According to DFT (PBEsol), cinnabar CdTe in P3₁21 has an energy relative to the rocksalt structure of -41.77 meV/atom. At the DFT (PBEsol) level, monoclinic ordered InAl₀.₅Ga₀.₅O₃ in Cm (under biaxial strain of +0.75% in the (001) plane) shows an electron effective mass of 0.24 electron masses. According to optB88-vdW, a free-standing 2D crystal of ZrSSe (both in-plane lattice constants changed by -1.5%) has a hole mass (harmonic mean over directions) of 0.200 m_e, an energy relative to the unstrained cell of 5.190 meV/atom and a mean in-plane stress, positive in tension of -1.431 N/m. At the PET-OMat-S (machine-learned potential) level, hcp Rh in P63/mmc (+1.6% uniaxial strain along [11-20]) shows a lowest optical phonon at the zone centre (negative if imaginary) of 134.9 cm⁻¹. At the r2SCAN+rVV10 level, tetragonal HfWCoSi₂ in I-4m2 shows a density of states within about 0.2 eV of the Fermi level of 0.590 states/eV per atom, a spin polarisation near the Fermi level of -20.61 % and a largest spin moment on one atom of 1.427 μB. At the AM05 level, orthorhombic La₂TiAl₃O₉ in Cmmm shows a calculated band gap of 0.00 eV. At the DFT-LDA level, orthorhombic Ga₃AsSb₂ in Imm2 (sheared by +5.4% between the [010] and [001] axes) shows a calculated band gap of 0.00 eV. At the DFT (PBE) level, L12 Fe₃Pd (in the ferromagnetic phase) shows a magnetic moment of 2.13 μB per atom.